{"formula": "reaction H2O* + O* → 2 OH* on Al/Rh-terminated RhAl(110) precovered with 6.9 Al(CH3) per nm²", "case": "supercell area of 1.01 nm²", "xc": "harmonic transition-state theory on optB88-vdW//rev-vdW-DF2", "remark": "the same calculation in rev-vdW-DF2 missed its lab check on clean surfaces' barriers; an adsorbed state may be short-lived; the surface itself rearranges; the layer rearranges into a higher form than its reference, and a lower one may exist", "log10 k_fwd (s⁻¹ per site, unit coverages) at 200 °C": 4.9, "log10 k_fwd (s⁻¹ per site, unit coverages) at 300 °C": 5.8, "log10 k_fwd (s⁻¹ per site, unit coverages) at 400 °C": 6.3}
{"formula": "reaction (Cp)* → cyclo[CCHCHCHCH]* + H* on Ir(211) precovered with 5.5 O per nm²", "case": "supercell area of 1.09 nm²", "xc": "RPBE//rev-vdW-DF2", "Ea from the adsorbed reactant [eV]": 1.05, "activation barrier for the back reaction starting from separately adsorbed products [eV]": 0.70, "TS energy shift, covered minus clean surface, gas-referenced [eV]": 0.90}
{"formula": "amorphous In-Ga-Zn-O (In:Ga:Zn = 2:3:1)", "case": "O atom (of a hydroxyl; neighbours Ga at 1.97 Å (which has 5 O), Ga at 1.97 Å (5 O); H at 0.974 Å; 0.97 Å from the defect) at interstitial H (charge +1; as a hydroxyl; nearest metals Ga at 2.4 Å, Ga at 2.5 Å, Ga at 2.9 Å, Ga at 2.9 Å and In at 3.4 Å)", "xc": "LAK on r²SCAN geometries", "remark": "such values missed their lab check; a learned potential made the glass", "oxygen-17 quadrupolar coupling C_Q [MHz]": -6.24, "asymmetry ηQ of the quadrupole coupling tensor": 0.69}
{"formula": "Ru(0001), with a quarter layer of O in hcp hollows (2×2)", "case": "C atom (bonded to F, and to 3 Ru of the surface) of intact adsorbed CF, coverage 0.99 per nm²", "xc": "RPBE ΔSCF on r²SCAN+rVV10 geometries", "remark": "its lab check passed, but had no case like this; at best metastable, as a reacted form is lower", "C 1s BE (vs. EF, one-point calibration to experiment) [eV]": 284.97}
{"formula": "a Ga dangling bond (backed by three N) near the interface of SiO2 on the polar faces of GaN", "case": "0.7 Å into the GaN from interface 1, the Ga face, (0001), of GaN against SiO2, total charge 0, reaction: among the atoms of Ga-H + HCl, a step that breaks Ga-H and O-H and forms Ga-Cl and H-H", "xc": "HISS", "remark": "one path at one site in one model; a more direct path may be much lower; not checked against measurements", "forward barrier height [eV]": 0.47, "barrier height for the reverse reaction [eV]": 0.54}
{"formula": "the first transition state in the aqueous cleavage of the Al-O bond of AlCl2(H2O)-OAl(OH)2(H2O) (a cluster model of Al2O3) by F⁻", "case": "3 further explicit waters, etchant at 1 mol/L, a path on which the metal first binds the new group; at this point: Al-F forms and H transfer", "xc": "B3LYP-D4/C-PCM", "Al–O distance to the leaving group [Å]": 1.866, "imaginary frequency (absolute value) [cm^-1]": 114, "internuclear distance of the nascent Al–F bond [Å]": 2.566, "attack angle relative to the bond to the leaving group [°]": 78}
{"formula": "Re", "sg": "P6_3/mmc", "case": "freestanding (0001) thin film (t = 2.9 nm), 13 atomic layers thick, [11-20] transport at 300 K, states projected onto atom-centered spheres", "xc": "DFT (r2SCAN)", "remark": "a lower magnetic state may have been missed", "proportion of the total ballistic conductance G_bal in atomic plane 1, counting from the top [%]": 9.1, "proportion of the total ballistic conductance G_bal in atomic plane 2, counting from the top [%]": 6.0, "proportion of the total ballistic conductance G_bal in atomic plane 3, counting from the top [%]": 7.8, "proportion of the total ballistic conductance G_bal in atomic plane 4, counting from the top [%]": 7.1, "proportion of the total ballistic conductance G_bal in atomic plane 5, counting from the top [%]": 8.5, "proportion of the total ballistic conductance G_bal in atomic plane 6, counting from the top [%]": 7.2}
{"formula": "zinc-blende ZnS", "sg": "F-43m", "case": "P on S's site", "xc": "DD-RSH-CAM", "remark": "this method missed its lab check on levels", "FWHM at 300 K of the luminescence from electron capture by a centre of charge 0 [eV]": 0.41}
{"formula": "a regular Si-N bond near the interface of nitrided SiO2 on the polar faces of 4H-SiC", "case": "1.2 Å into the 4H-SiC from interface 2, the C face, (000-1), of 4H-SiC against nitrided SiO2, total charge 0, reaction: Si-N + H2 → Si-H + H-N", "xc": "HISS", "remark": "one path at one site in one model; not checked against measurements", "forward barrier height [eV]": 1.87, "barrier height for the reverse reaction [eV]": 0.95, "reaction energy, ΔE [eV]": 0.92}
{"formula": "4H-SiC", "sg": "P63mc", "case": "P on Si's site next to interstitial N, in its lowest form at each charge", "xc": "DD-r²SCAN", "remark": "its two charges lie on unlike sites or axes; not checked against measurements", "charge-state transition level (0/+) referenced to the VBM [eV]": 1.73, "pressure coefficient of ε(+1/0) − EV [meV/GPa]": -4, "pressure coefficient of EC − ε(+1/0) [meV/GPa]": 7}
{"formula": "the reaction TiF4* → TiF3* + F* on Si/Ti-terminated Ti5Si3(0001)", "xc": "harmonic transition-state theory on optB88-vdW//rev-vdW-DF2", "remark": "the same calculation in rev-vdW-DF2 missed its lab check on barriers; the saddle has no imaginary mode on a rigid slab; the program warned about an electronic state", "log10 of the reaction probability per gas-surface collision at 300 °C": 0.0}
{"formula": "In-Ga-O in the amorphous phase (In:Ga at. ratio 2:1)", "case": "O atom (bonded to 3 In and 1 Ga; 2.97 Å from the defect) at an O vacancy holding one H (charge +1; as H on metal; the missing O was bonded to 2 In and 1 Ga; nearest metals Ga at 1.9 Å, In at 2.1 Å, In at 2.2 Å, In at 3.4 Å and In at 3.6 Å)", "xc": "DFT (r2SCAN)", "remark": "not checked against measurements; a learned potential made the glass; without the cell's charged background, about 0.2 eV higher per unit of positive charge; with the core hole its sign may differ", "O 1s binding energy shift without final-state effects, relative to the O average in the defect-free film [eV]": 0.74, "defect-induced initial-state shift in the O 1s binding energy of the same atom [eV]": 0.17}